When gaseous TeCl(NiPr2) (name: chloro(diisopropylamido)tellurium) is calculated with G0W0@ωB97X-D3(BJ)//ωB97X-D3(BJ), the binding energy of occupied level 1, counted from the highest, with levels of like energy grouped is 8.0 eV.
We ran HSE06 on r2SCAN geometries on a Zn atom (bonded to 4 O; 3.18 Å from the defect) at interstitial H (charge +1; as a hydroxyl; nearest metals Zn at 2.3 Å, Zn at 2.5 Å, In at 2.6 Å, In at 2.9 Å and Zn at 2.9 Å) in indium zinc oxide (amorphous, 1 In per 3 Zn) (remark: such values missed their lab check; a learned potential made the glass; includes a lasting rearrangement of the glass) and found that its QCC C_Q for Zn-67 is -10.3 MHz.